DFT results

BH2 (space group I41, #80); r²SCAN+rVV10; E_form: 0.10 eV/atom
IrTaNa2Sb2 (space group P-4m2, #115); r²SCAN+rVV10; E_form: -0.27 eV/atom